Calculated properties

formula	symmetry	case	method	remark	result
tetragonal Pb2HfTiO6	P4mm, No. 99	-	PBE	-	wavenumber of the lowest-lying optical phonon at the Brillouin zone centre (negative if imaginary) -62.98 cm⁻¹
ScSbSe2Te	-	nanosheet, isotropic in-plane strain of +2%	PBE	-	wavenumber of the lowest-lying optical phonon at the Brillouin zone centre (negative if imaginary) 48.69 cm⁻¹
AlAg	R-3m	-	SevenNet-0 (machine-learned potential)	-	wavenumber of the lowest-lying optical phonon at the Brillouin zone centre (negative if imaginary) 121.7 cm⁻¹
RuFeSe4	P2/m	-	LDA	-	wavenumber of the lowest-lying optical phonon at the Brillouin zone centre (negative if imaginary) 138.4 cm⁻¹
gallium selenide	-	nanosheet, isotropic in-plane strain of +2.25%	vdW-DF2	-	wavenumber of the lowest-lying optical phonon at the Brillouin zone centre (negative if imaginary) 50.04 cm⁻¹
rhombohedral HfNbO4	R-3m, No. 166	-	PBE	-	wavenumber of the lowest-lying optical phonon at the Brillouin zone centre (negative if imaginary) 93.56 cm⁻¹
monoclinic Ga5InP4As2	Cm, No. 8	-	PET-OMat-S (machine-learned potential)	-	wavenumber of the lowest-lying optical phonon at the Brillouin zone centre (negative if imaginary) 47.77 cm⁻¹
Ga2PAs	P3m1	-	CHGNet 0.3.0 (machine-learned potential)	-	wavenumber of the lowest-lying optical phonon at the Brillouin zone centre (negative if imaginary) 58.42 cm⁻¹
monoclinic AgIn	C2/m, No. 12	-	PBEsol	-	wavenumber of the lowest-lying optical phonon at the Brillouin zone centre (negative if imaginary) 68.08 cm⁻¹
CuVO2S	P4/mmm	-	MACE-MPA-0 (machine-learned potential)	-	wavenumber of the lowest-lying optical phonon at the Brillouin zone centre (negative if imaginary) -209.4 cm⁻¹
tetragonal WTeO6	P4/mmm, No. 123	-	MACE-MPA-0 (machine-learned potential)	-	wavenumber of the lowest-lying optical phonon at the Brillouin zone centre (negative if imaginary) 34.03 cm⁻¹
tetragonal GeSnO2	P4mm, No. 99	at 2 gigapascals	r2SCAN+rVV10	-	wavenumber of the lowest-lying optical phonon at the Brillouin zone centre (negative if imaginary) 80.04 cm⁻¹
trigonal Zn3SeTe2	P3m1, No. 156	-	PET-OMat-S+D3(BJ) (machine-learned potential)	-	wavenumber of the lowest-lying optical phonon at the Brillouin zone centre (negative if imaginary) 25.62 cm⁻¹
tetragonal Ga5PAs4	I-4, No. 82	-	WC	-	wavenumber of the lowest-lying optical phonon at the Brillouin zone centre (negative if imaginary) 87.04 cm⁻¹
Y3Al2GaO9	P-3m1	-	MACE-MPA-0 (machine-learned potential)	-	wavenumber of the lowest-lying optical phonon at the Brillouin zone centre (negative if imaginary) -228.3 cm⁻¹
cubic ZrPtSi	F-43m, No. 216	-	LDA	-	wavenumber of the lowest-lying optical phonon at the Brillouin zone centre (negative if imaginary) 217.7 cm⁻¹
germanium monoxide	-	nanosheet	PBE	-	wavenumber of the lowest-lying optical phonon at the Brillouin zone centre (negative if imaginary) 109.3 cm⁻¹
trigonal Ga2AlP3	P3m1, No. 156	with the lattice vectors of Ga2AlAs3	LDA	-	wavenumber of the lowest-lying optical phonon at the Brillouin zone centre (negative if imaginary) 78.17 cm⁻¹
MoSe2	-	sheet, -1% biaxial strain in its plane	Stillinger-Weber (force field)	-	wavenumber of the lowest-lying optical phonon at the Brillouin zone centre (negative if imaginary) 166.8 cm⁻¹
ScAsSe2Te	-	nanosheet, with the lattice vectors of ScSbSe2Te	SevenNet-0 (machine-learned potential)	-	wavenumber of the lowest-lying optical phonon at the Brillouin zone centre (negative if imaginary) 10.41 cm⁻¹
Ge2SSe	-	nanosheet	PBEsol	doubtful: it relaxed to a cell whose proportions differ from the given one's by over 8%	wavenumber of the lowest-lying optical phonon at the Brillouin zone centre (negative if imaginary) 74.54 cm⁻¹
hexagonal indium monotelluride	P63/mmc, No. 194	-	MACE-MPA-0+D3(BJ) (machine-learned potential)	-	wavenumber of the lowest-lying optical phonon at the Brillouin zone centre (negative if imaginary) 16.55 cm⁻¹
PbSi4C3Ge2	P3m1	-	GFN1-xTB (tight binding)	-	wavenumber of the lowest-lying optical phonon at the Brillouin zone centre (negative if imaginary) 29.60 cm⁻¹
rhombohedral PdNi3	R-3m, No. 166	-	MACE-MPA-0 (machine-learned potential)	-	wavenumber of the lowest-lying optical phonon at the Brillouin zone centre (negative if imaginary) 86.31 cm⁻¹
rhombohedral GaAl4PAs4	R3m, No. 160	(0001)-plane biaxial strain: +2%	r²SCAN	-	wavenumber of the lowest-lying optical phonon at the Brillouin zone centre (negative if imaginary) 53.72 cm⁻¹; average high-frequency dielectric constant 8.755; static refractive index n(0) averaged over directions 2.959
orthorhombic NbTaAl6	Cmmm, No. 65	-	MACE-MPA-0 (machine-learned potential)	-	wavenumber of the lowest-lying optical phonon at the Brillouin zone centre (negative if imaginary) 128.0 cm⁻¹
Ta5AlSiC3	R3m	-	SevenNet-l3i5 (machine-learned potential)	-	wavenumber of the lowest-lying optical phonon at the Brillouin zone centre (negative if imaginary) 47.07 cm⁻¹
ZnO	P42/mnm	-	PET-MAD-S 1.6 (machine-learned potential)	-	wavenumber of the lowest-lying optical phonon at the Brillouin zone centre (negative if imaginary) 50.97 cm⁻¹
CuAlI4	-	nanosheet, isotropic in-plane strain of +1%	PBE	-	wavenumber of the lowest-lying optical phonon at the Brillouin zone centre (negative if imaginary) -42.35 cm⁻¹
zinc-blende GaN	F-43m	+2.4% uniaxial strain along [001]	r2SCAN+rVV10	-	wavenumber of the lowest-lying optical phonon at the Brillouin zone centre (negative if imaginary) 538.7 cm⁻¹
cubic HfRuSi	F-43m, No. 216	-	PBEsol	-	wavenumber of the lowest-lying optical phonon at the Brillouin zone centre (negative if imaginary) 158.9 cm⁻¹
tetragonal CdZnTe2	P-4m2, No. 115	uniaxial strain ∥ [100]: -1%	MACE-MPA-0 (machine-learned potential)	-	wavenumber of the lowest-lying optical phonon at the Brillouin zone centre (negative if imaginary) 39.39 cm⁻¹